Formula; Space group; System; Functional; Ionization energy [eV]
germanium nitride; -; (0001) film, about 8 Å thick, with Sb for the outermost N; GGA-PBEsol; 5.16
scandium titanium oxide (Sc2TiO5); No. 63; (0 1 0) facet, 10.2 Å film; SOGGA; 6.75
PtPd3Se8; C2/m; sheet, 1 layer; DFT-LDA; 5.82
Ga2AlBAs4; R3m; (11-20) surface, 5.8 Å film; r2SCAN+D4; 4.88